Q: What does rev-vdW-DF2 give for tetragonal FePdP [P4/nmm, No. 129]?
A: The net magnetization is 0.15 Bohr magnetons per atom.

Q: What does rVV10 give for Cu2MoBr6 [R-3] (+1.2% biaxial strain in the (0001) plane)?
A: The net magnetization is 0.22 Bohr magnetons per atom.